Computed values

Task: estimate the DFT (LDA) result for Sc3P2 (space group P4/m) (-1.5% biaxial strain in the (001) plane, other dimensions held).
Answer: near-Fermi-level density of states (DOS, window half-width ≈ 0.4 eV) 0.844 states/eV per atom

Q: What does MACE-MPA-0 (machine-learned potential) give for InAl2Sb3 (space group Cm)?
A: The volume per atom is 31.8 Å³ per atom.

Q: What does DFT-PBE give for Sn2NF4Cl (space group Pmmm)?
A: The near-Fermi-level density of states (DOS, window half-width ≈ 0.2 eV) is 0.733 states/eV per atom.

Q: What does DFT-PBE give for SrTiO3 (space group Amm2) (+1% biaxial strain in the (010) plane)?
A: The theoretical band gap is 2.04 eV.
In experiments on SrTiO3 (perovskite), the band gap is 3.2 eV (n-type anode, band-gap light photon energy).

Task: estimate the DFT-PBEsol result for Ge2CO6 (space group C2).
Answer: orientationally averaged effective hole mass (harmonic average) 3.644 m_e, arithmetic mean of the Voigt and Reuss shear moduli 39.72 GPa, Hill Young's modulus EH 101.2 GPa, Poisson's ratio (Hill) 0.274 and longitudinal sound speed in the polycrystalline material 5.509 km/s

Q: What does DFT-PBE give for NiCo2Se4 (space group Fd-3m) (on the lattice of NiCo2S4)?
A: The theoretical band gap is 0.00 eV.

Q: What does DFT-r2SCAN give for fluorite-type LuH2 (space group Fm-3m) (+1.5% biaxial strain in the (110) plane, other dimensions held)?
A: The lowest Γ-point phonon frequency excluding acoustic modes (imaginary reported as negative) is 919.8 cm⁻¹.

Q: What does PBEsol+U give for PbMnO3 (space group P63/mmc)?
A: The magnetization M is 0.60 Bohr magnetons per atom.